Simulation summary

When Cd4MgS5 in I-4m2 is calculated with DFT-PBEsol, the volume is 24 Å³/atom.